gaseous Y(SMe)3, name: tris(methanethiolato)yttrium | ωB97X-D3(BJ) | Hirshfeld atomic charge of Y 0.68 e | Hirshfeld charge on each methanethiolato ligand -0.23 e
gaseous FeF(CO)4⁺, quintet, cation of: tetracarbonylfluoroiron | r2SCAN-D4//ωB97X-D3(BJ) (remark: a ground state's spin is unsure) | singlet–quintet electronic energy gap, E(singlet) − E(quintet) -0.75 eV | E_el(S = 1) − E_el(S = 2) -0.14 eV
nitrogen substituting for oxygen in amorphous indium gallium oxide with In:Ga = 3:1, on O site, pre-defect bond distances 1.91 Å to Ga and 2.20/2.21/2.33 Å to In, E_C − E_F = 0, w.r.t. ½N2 and ½O2 | DD-PBE0 (remark: a learned potential made the glass; not checked against measurements, and a related check on crystals missed; one site in one model) | E^f (q = +1) 5.29 eV | E^f (q = -1) 3.39 eV
amorphous phase of In-Ga-Zn-O with 5:1:6 cation stoichiometry, In atom (with a share of the trapped electrons; neighbours O at 2.14, 2.17 and 2.18 Å; nearest metal In at 3.07 Å; 1.49 Å from the defect) at an O vacancy (charge 0; the missing O was bonded to 4 In; nearest metals In at 1.5 Å, In at 2.1 Å, In at 2.2 Å, In at 2.6 Å and Zn at 3.7 Å) | r2SCAN ΔSCF (remark: not checked against measurements; a learned potential made the glass) | E_B(In 3d) − ⟨E_B(In 3d, defect-free film)⟩ -0.35 eV
a-Hf0.5Zr0.5O2-coated a-SiO2, model's 2 O atoms bonded to two Si and one Zr in the amorphous SiO2 in a stack | PBEsol on HSE06 geometries (remark: atoms' shifts narrowly missed their lab check; one small model of the interface; includes this model's interface dipole) | mean initial-state O 1s BE shift vs. the mean line inside the a-Hf0.5Zr0.5O2 0.98 eV | lowest initial-state O 1s BE shift with respect to the average line position inside the a-Hf0.5Zr0.5O2 0.84 eV | maximum O 1s binding-energy shift in the initial-state approximation, referenced to the mean in the amorphous Hf0.5Zr0.5O2 interior 1.12 eV
Si(110), with one H on each top Si atom, after replacing 2.4 H per nm² by Cl, removal of one surface atom as SiCl2(g), 1.25 nm² cell | rev-vdW-DF2//r2SCAN+rVV10 (remark: not checked against measurements; an upper bound) | E_rem, lowest value among the sites found, any ligands sourced from the surface 4.91 eV
ZnInGaO4 (R3m), Rh atom occupying an In lattice site (Rh_In), at the chemical-potential limit giving the lowest formation energy, Δμ(Rh) = -0.73 eV, Δμ(In) = -2.98 eV (elemental references) | r2SCAN with HSE06 band edges (remark: the defect may not keep this charge in a larger cell; not checked against measurements) | formation energy (charge +3, Fermi level at VBM) -0.83 eV
gas-phase dissociative electron attachment e⁻ + Si(CH2Ph)(OMe)3 → Si(CH2Ph)(OMe)2⁻ + OCH3 | ωB97M-V//ωB97X-D3(BJ) (remark: not checked against measurements) | thermodynamic energy threshold E_thr at 0 K 3.74 eV
Nb(110) with 0.8 Cl per nm² on its terrace, etch step *Nb + *Cl → NbCl(g) (the Nb is an adatom, and takes Cl from the terrace), 1.23 nm² cell | rev-vdW-DF2//r2SCAN+rVV10 (remark: not checked against measurements; its electronic state is in doubt; the open-shell product is less sure) | energy of reaction with the products at infinite separation 6.03 eV | E_des(product) 5.84 eV
tetragonal (P42/nmc) ZrO2 with Ca on 3.12% of the cation sites and compensating vacancies on 1.56% of the O sites, clamped to the polar phase's (111) plane at 0% biaxial strain, in its own lowest orientation, one quasi-random Zr31CaO63 cell | r2SCAN (remark: the same calculation in r2SCAN+rVV10 missed its lab check) | total energy relative to the ferroelectric orthorhombic (Pca2_1) film 19.4 meV per formula unit
bare Ge(001)-(2×1) surface, biaxial strain −3.0%, neutral P atom on Ge's site, A = 1.20 nm² per surface cell | RPBE//r2SCAN+rVV10 (remark: r2SCAN+rVV10 missed its lab check) | segregation energy from layer 9 to the surface layer, negative if favorable -1.23 eV | E(layer 2) − E(layer 9) -0.47 eV | segregation energy from layer 9 to layer 3 (between dimer rows), negative if favorable -0.10 eV | third-layer segregation energy under a dimer row, referenced to the ninth layer, negative if favourable -0.53 eV | energy of the atom in the fourth layer between the dimer rows relative to the ninth layer -0.12 eV | energy of the atom in the fourth layer under a dimer row relative to the ninth layer -0.42 eV
gaseous GeH3(SH)⁻, doublet, anion of: (sulfanyl)germane | ωB97X-D3(BJ) (remark: the ion is at best metastable) | highest Hirshfeld spin population of any monatomic H ligand on the central Ge atom 0.13 | Hirshfeld spin population on the sulfanyl ligand 0.32
MoSi2 (I4/mmm), C11b-type, sheared along [100] on the (011) plane, remaining stresses relaxed to zero | RPBE (remark: not checked against measurements; in r2SCAN an instability sets in before the peak) | engineering shear strain at peak shear stress 17.5 %
sinoite (Si2N2O), complex formed by H at an interstitial site and a N vacancy defect (H_i–Vac_N), charge -1, spin 1/2, about C1 symmetry, nucleus: Si with 1 O at 1.68 Å, 2 N at 1.78 to 1.80 Å and 1 Si at 2.52 Å, 2.69 Å from the atom with the most spin | HSE06 (remark: this charge is never the stable one) | atomic spin population (Voronoi partitioning) 0.180 electrons | s contribution to the site's PAW-sphere spin magnetisation 0.009 electrons | atomic p spin population ρ_p (PAW sphere) 0.035 electrons | N_d↑ − N_d↓ in the atom's PAW sphere 0.026 electrons
Si(111) with H termination away from the reaction site, reaction Cl* + H* → HCl(g) (recombinative desorption) at two neighbouring top atoms (Si-Cl and Ge-H), A = 1.15 nm² per surface cell | RPBE//r2SCAN+rVV10 (remark: r2SCAN+rVV10 missed its lab check on barriers; a state with two lone dangling bonds may have a lower, spin-polarized form; the saddle may be that of another motion) | E_a 2.40 eV | reverse activation energy from the adsorbed products 0.03 eV | maximum uphill energy along the full pathway through desorption, from any state to any later one 2.45 eV
an isolated pair of neutral Mg and Ag atoms, lowest electronic state found, positive if the Ag end is positive | scalar-relativistic r2SCAN | μ at 1.1 Å separation 0.00 D | μ at 1.2 Å separation -0.51 D | μ at 1.3 Å separation -0.54 D | μ at 1.4 Å separation -0.51 D | μ at 1.5 Å separation -0.49 D | μ at 1.6 Å separation -0.48 D